## Mn₄Fe in I4/m, tetragonal
MEAM (force field) results
remark: doubtful: it relaxed to a cell whose proportions differ from the given one's by over 8%
bulk modulus K: 142 GPa

## MoRuCo in Amm2, orthorhombic, +1% biaxial strain in the (001) plane
DFT-PBEsol results
volume per atom: 13.0 A^3/atom

## Rh₄CoSi₂ in R-3m, rhombohedral, spins 120° spiral
HSE12s results
remark: doubtful
energy referenced to the solution from a parallel initial spin alignment: -42.71 meV per Co atom

## Ni₂AuAgSn₄ in P2/m, monoclinic
DFT-r2SCAN results
D(E) averaged from about 0.2 eV below to about 0.2 eV above EF: 0.419 states/eV per atom
polycrystalline shear modulus in the Voigt-Reuss-Hill approximation: 38.06 GPa
E_Hill: 101.4 GPa
Poisson's ratio (Voigt–Reuss–Hill average): 0.332
polycrystalline longitudinal sound velocity: 3.994 km/s
vt (polycrystal): 2.003 km/s

## Mg₂Al₂Se₅ in P-3m1, trigonal, +1.5% shear strain between [1-100] and [0001]
HSE06+D3 results
calculated bandgap energy: 2.20 eV

## bismuth selenide iodide in P2₁/m, monoclinic
DFT (LDA) results
remark: doubtful: it relaxed to a cell whose proportions differ from the given one's by over 8%
polycrystalline shear modulus in the Voigt-Reuss-Hill approximation: 11.58 GPa
E_Hill: 30.18 GPa
Poisson's ratio (Voigt–Reuss–Hill average): 0.303

## La4FeCuCo2Ge8 in Cm, -4.5% biaxial strain in the (001) plane
DFT-HSE06 results
D(E) averaged from about 0.4 eV below to about 0.4 eV above EF: 0.296 states/eV per atom
strain energy: 46.01 meV per atom
mean in-plane normal stress in the tension-positive convention: -9.008 GPa

## CaRhO in P4₂/mmc, tetragonal
DFT-r2SCAN results
D(E) averaged from about 0.2 eV below to about 0.2 eV above EF: 0.835 states/eV per atom

## Sr6AsP2At3 in C2/m
DFT-PBEsol results
remark: doubtful
harmonic average of the effective mass of holes over crystal directions: 0.586 m0

## La₂AsBi in Imma, orthorhombic
DFT-r2SCAN results
volume per atom: 33.2 A^3/atom

## AgCuO₂ in P2₁/c, monoclinic, +1.8% shear strain between [100] and [010]
vdW-DF3-opt1 results
strain energy: 0.527 meV per atom
shearing stress: 0.796 GPa

## zinc(II) chloride, sheet
PET-OMAD-S (machine-learned potential) results
remark: without LO-TO splitting
top zone-centre optical mode: 268 cm⁻¹